{"compound": "inverse spinel O4SnZn2", "space_group": "P4_122, tetragonal", "system": "silicon-on-tin substitution (Si_Sn)", "method": "r2SCAN meta-GGA", "remark": "this charge state isn't settled", "shortest Si–O separation, defect charge +2 [Å]": 1.74, "distance of the Si atom from the lattice site, charge +2 [Å]": 0.30, "shortest Si–O separation, defect charge +1 [Å]": 1.80, "distance of the Si atom from the lattice site, charge +1 [Å]": 0.12}